First-principles data

Q: What does LDA give for a neutral W-on-Se antisite (site 1 of 4) in NbW2ReSe8 (Imm2) (24-atom cell, from the pure elements) (remark: doubtful: it includes the strain energy of another functional's geometry)?
A: The formation enthalpy is 6.0 eV.

Task: estimate the HSE06 result for a neutral Te antisite on the Ta site (next to 6 Se) in Ta<sub>2</sub>W<sub>2</sub>Se<sub>7</sub>Te (Pm, no. 6) (24-atom supercell, referenced to the pure elements) (remark: doubtful: it includes the strain energy of another functional's geometry).
Answer: formation enthalpy 5.5 eV